Task: estimate the PBE+D3(BJ) result for WMoS4 (space group P-3m1) (+1% biaxial strain in the (0001) plane).
Answer: cell length a 3.182 Å, c 24.11 Å, mass per unit volume 6.408 g/cm³, mean nearest-neighbour (NN) spacing 2.410 Å, shortest center-to-vertex distance in the W coordination polyhedron 2.414 Å and longest W–neighbour distance in the first coordination sphere 2.414 Å

Q: What does DFT (r2SCAN) give for GeO4Si (space group F-43m)?
A: The cell length a is 7.663 Å, the mass per unit volume is 2.431 g/cm³ and the mean nearest-neighbour (NN) spacing is 1.622 Å.

Q: What does PBE+U give for MnNiW2O8 (space group C2/m)?
A: The cell length a is 10.66 Å, the length of lattice vector b is 9.407 Å, the c is 7.267 Å and the lattice parameter β (conventional cell) is 107.7 deg.

Q: What does PBE+U give for Ag3Mn4O8 (space group Pmmn)?
A: The cell length a is 2.960 Å, the length of lattice vector b is 12.53 Å and the c is 11.06 Å.